Calculated properties

r²SCAN+rVV10 on rescaled rev-vdW-DF2 geometries predicts that Pt substituting for one Al atom in the first atomic layer of Al-terminated γ-TiAl(110) (indices of the four-atom cell) (remark: the same calculation in rev-vdW-DF2 missed its lab check on pure metals; the slab may have a lower magnetic state) has a reaction energy ΔE for host + Pt(s) → Pt-substituted host + Al(s) of -1.09 eV and a segregation energy relative to the equivalent site 5.5 Å below the surface (negative if this site is favored) of 0.10 eV.

r²SCAN on HSE06 geometries predicts that a N_{O} center in α-aluminium oxide (R-3c, no. 167) (charge 0, spin 1/2, about C2 symmetry) has a sum of Al atomic spin populations of 0.03 electrons, a sum of N atomic spin populations of 0.80 electrons and a sum of O atomic spin populations of 0.17 electrons.

LAK predicts that V_O defect in a stack of a-HfO2 sandwiched between TaN(001) electrodes, with added O at an areal density of 4.8 nm⁻² (5.7 Å from the electrode's outer plane at interface 1, in the amorphous HfO2, at a site bonded to 3 Hf, 8.0×10¹³ per cm²) (remark: one site in one model; only metastable here; another charge is nearly as low; unstable Bader basins) has a Bader electron transfer from the defect to the electrode of -0.02.

r²SCAN+rVV10 predicts that the reaction Hf(MeCp)2Me2 → C14H19Hf* + H* (by C-H scission; Hf(MeCp)2Me2 = dimethylbis(methylcyclopentadienyl)hafnium) at a full inhibitor layer of aniline (bound by aniline → C6H6N* + ½ H2; 2.0 per nm²), less one molecule per cell, on clean W(110) (1.48 nm² cell) (remark: an unconfirmed saddle) has a transition-state C–H distance (reacting atoms) of 1.52 Å, a transition-state H–W distance (reacting atoms) of 1.89 Å and a transition-state C–W distance (reacting atoms) of 2.28 Å.

r²SCAN+rVV10 gives Hf0.5Zr0.5O2 + 6.25 at.% Si (cation basis), orthorhombic Pbca, antipolar (clamped to the polar phase's (111) plane at +1% biaxial strain, in its own lowest orientation, one quasi-random Hf15Zr15Si2O64 cell) a Si effective coordination number of 4.3, an average length of bonds to Si of 1.724 Å, a Hf effective coordination number of 6.7, an average length of bonds to Hf of 2.138 Å, a Zr effective coordination number of 6.7 and an average length of bonds to Zr of 2.154 Å.

hybrid DFT (HSE06) predicts that interstitial O in amorphous InGaZnO4 (at a site where it rests at charge 0 as a peroxide ion, with O bonded to Ga at 1.91 Å, In at 2.63 Å, and O bonded to In at 2.17 Å, In at 2.24 Å, Fermi level at the conduction band minimum, against ½O2) (remark: a learned potential made the glass; not checked against measurements, and a related check on crystals missed; a single hole may be bound too weakly; one site in one model; includes a lasting rearrangement of the glass; a lower form of another sort isn't counted) has a ΔE_f (charge -1) of 0.29 eV.

r²SCAN + SOC + Boltzmann transport with a constant mean free path gives Ni5Ge3 (C2/c) (r2SCAN structure, axes c < b < a) (remark: the same calculation in r2SCAN missed its lab check) an apparent carrier conc. n_Hall at 295 K (from magnitude of avg. R_H) of 10.8 ×10²² cm⁻³ and a ratio of Hall mobility to mean free path (in nm) at 295 K of 0.411 cm²/Vs.

HSE06 ΔSCF on r²SCAN+rVV10 geometries gives a surface Hf atom (bonded to 6 O, and to Cl of the adsorbate; 2.0 Å below the adsorbate-free surface's top heavy atom) beside reacted SiMe3Cl (split into C3H9Si (on O) and Cl (on Hf)) on hydroxylated monoclinic HfO2(-111), with 2.3 terminal OH and 2.3 bridging OH per nm² (coverage 0.76 per nm²) (remark: its lab check passed, but had no case like this; other products may be lower; less sure for a transition metal in a compound) a ΔE_B(Hf 4f7/2) relative to the substrate line of 0.10 eV.

RPBE//rev-vdW-DF2 predicts that CHC/Ru(10-15) (1.35 nm² cell) (remark: the surface itself rearranges) has an average formation energy per adsorbed species at 11.1 per square nanometre, relative to CH4 and H2 in the gas phase of 3.30 eV.

r²SCAN+rVV10 gives the reaction AlHMe2 → C2H6Al* + H* (by C-H scission, with the H going to the surface's N; AlHMe2 = hydridodimethylaluminium) on clean (100) surface of TiN (1.16 nm² cell) (remark: not checked against measurements) a ΔE_rxn (separated reactants → adsorbed products) of -1.17 eV.

ωB97M-V/SMD//B3LYP-D4 predicts that Sn–O bond cleavage in Sn(OH)3-OSn(OH)3 (a cluster model of SnO2) by HF in aqueous solution (2 further explicit waters, etchant at 1 mol/L, a path on which the metal first binds the new group) (remark: this method missed its lab check; the metal has fewer neighbors than in many solids, so may react far more easily than its film; the metal may hold too few waters; ωB97M-V's barriers on metals are below measured ones; forms with a further bridge, which can be much lower, were left out) has a gas-phase electronic energy term in the Gibbs free energy barrier ΔG‡ at 25 °C of 7.7 kJ mol⁻¹, a continuum solvation correction ΔΔG_solv to the free-energy barrier at 25 °C of 35.1 kJ mol⁻¹, a ΔZPE‡ at 25 °C of -1.5 kJ mol⁻¹, a thermal contribution to the activation enthalpy (excluding zero-point energy) at 25 °C of -1.8 kJ mol⁻¹ and an entropy term (-TΔS) of the free energy barrier at 25 °C of 3.9 kJ mol⁻¹.

RPBE//rev-vdW-DF2 gives the reaction Rh(CO)* → Rh* + CO* on Rh(111) precovered with 7.9 O per nm² (1.01 nm² cell) (remark: this method puts whole depositions too far uphill; the layer rearranges into a higher form than its reference, and a lower one may exist; the search may have missed a lower arrangement of the layer) a reaction energy with each species adsorbed separately of 0.12 eV.